{"formula": "GB diffusion of Re in fcc Ir, Σ9 (221)[1-10] symmetric tilt boundary", "xc": "DFT (PBEsol)", "remark": "the same calculation in r2SCAN missed its lab check; not relaxed in its magnetic state", "segregation energy relative to the most stable site in bulk Ir (negative = favourable) [eV]": -0.14}